First-principles data

(10-10)-plane 180° domain wall of wz-ZnS, the zigzag inversion boundary IDB*
functional: r2SCAN+rVV10
remark: not checked against measurements; small changes of the gap are unreliable
calculated bandgap (of a single domain, on the supercell's k-mesh): 2.78 eV
calculated bandgap (with the walls, on the supercell's k-mesh): 2.81 eV
E_VBM − E_VBM(single domain): 0.00 eV
CBO relative to a single domain: 0.03 eV

tetragonal ZrO2:Ge (P42/nmc, Ge at 6.25% of cations), clamped to the polar phase's (001) plane at +1% biaxial strain, in its own lowest orientation, one quasi-random Zr30Ge2O64 cell
functional: HSE06 on r2SCAN+rVV10 geometries
remark: not checked against measurements; the tetragonal cell is distorted, and is tetragonal only on average
calculated bandgap (counting any defect levels): 5.90 eV

baddeleyite-type TiO2 with 4 Zr for Ti in 8 formula units, one quasi-random cell, stress-free, space group P1
functional: HSE06 on r2SCAN+rVV10 geometries
remark: not checked against measurements; functionals give different forms of the baddeleyite-type cell; the baddeleyite-type cell's phonons weren't tested
calculated bandgap: 4.59 eV

wurtzite GaN with Y on 41.7% of the cation sites, stress-free, one quasi-random Ga28Y20N48 cell
functional: HSE06 on r2SCAN+rVV10 geometries
remark: this method missed its lab check
calculated bandgap (counting any defect levels): 2.91 eV

anatase TiO2 co-doped with 2 Al and 2 Ta on Ti sites per 8 formula units, lowest arrangement found, stress-free, space group C222
functional: DD-PBE0 on r2SCAN+rVV10 geometries
remark: not checked against measurements
calculated bandgap: 4.17 eV

polar orthorhombic (Pca21) ZrO2 with Gd on 6.25% of the cation sites and compensating vacancies on 1.56% of the O sites, (001) film at +1% biaxial strain, one quasi-random Zr30Gd2O63 cell, uniform polarization reversal through the tetragonal structure
functional: HSE06 on r2SCAN+rVV10 geometries
remark: 4f levels left out
calculated bandgap (at the transition state): 5.28 eV

Sc,Ta co-doped antipolar orthorhombic Pbca HfO2 with 12.5% Sc and 12.5% Ta on the cation sites, stress-free, one quasi-random Hf24Sc4Ta4O64 cell
functional: HSE06 on r2SCAN+rVV10 geometries
remark: not checked against measurements
calculated bandgap (counting any defect levels): 5.20 eV

AbC AcB structure of the antiparallel (AP) bilayer with SnS2 above HfS2, sites lettered from the bottom, anions in capitals, strained to a common lattice
functional: HSE06 on r2SCAN+rVV10 geometries
remark: not checked against measurements
calculated bandgap: 2.12 eV

vacancy-compensated Y-doped Pca2₁ Hf0.5Zr0.5O2, Y on 6.25% of cation sites and vacancies on 1.56% of O sites, clamped to the polar phase's (001) plane at -1% biaxial strain, in its own lowest orientation, one quasi-random Hf15Zr15Y2O63 cell
functional: DFT-PBEsol
remark: not checked against measurements
calculated bandgap (counting any defect levels): 3.40 eV

P21/c-phase ZrO2 doped with germanium (6.25% of cations) and containing uncompensated oxygen vacancies (3.12% of oxygen sites), stress-free, one quasi-random Zr30Ge2O62 cell
functional: HSE06 on r2SCAN+rVV10 geometries
remark: not checked against measurements
calculated bandgap (counting any defect levels): 3.22 eV

antipolar orthorhombic (Pbca) Hf0.5Zr0.5O2 with Ga on 6.25% of the cation sites and compensating vacancies on 1.56% of the O sites, stress-free, one quasi-random Hf15Zr15Ga2O63 cell
functional: DFT (r2SCAN)
remark: not checked against measurements
calculated bandgap (counting any defect levels): 4.17 eV

wurtzite AlN with Mg on 16.7% of the cation sites and Ta on 8.33% of the cation sites, (0001) film at -2% biaxial strain, one quasi-random Al36Mg8Ta4N48 cell, lowest unconstrained path found for polarization reversal in 48 formula units
functional: HSE06 on r2SCAN+rVV10 geometries
calculated bandgap (at the transition state): 2.91 eV